According to r²SCAN, NiGe [P4/nmm] (remark: without LO-TO splitting) has a highest phonon wavenumber at q = 0 (without LO–TO splitting) of 287 1/cm.